Calculated properties

Compound & Symmetry & Case & Theory & Work function [eV] \\
\hline
ScNiGe & Pnma & (010) surface, 6.1 Å film & DFT-PBEsol & 4.26 \\